Calculated properties

- a shorted capacitor of wurtzite AlN (0001) between Ni(001) electrodes, 8 cation planes thick, fcc Ni strained to fit the film, abrupt single-domain model, at the interface that the polarization points toward: r2SCAN+rVV10 (remark: not checked against measurements; the electrode is strained by up to 5.8%) 2D density of Al(film)···Ni(electrode) close contacts 25.2 per nm², closest Al(film)···Ni(electrode) contact 2.41 Å, average length of interfacial contacts between Al atoms of the film and Ni atoms of the electrode 2.63 Å